Computed values

Task: estimate the optB86b-vdW on r2SCAN geometries result for nickel diffusion via vacancies in titanium trialuminide (TiAl3) (I4/mmm, tetragonal) (Al sublattice, paired with V_Al, rich limits at the elemental references or the onset of spontaneous vacancy formation, other compounds not considered) (remark: the same calculation in r2SCAN missed its lab check; diffusion in real samples may be far faster).
Answer: activation energy of diffusion with equilibrium vacancies (Ti-rich) 2.89 eV and activation energy of diffusion with equilibrium vacancies (Al-rich) 3.42 eV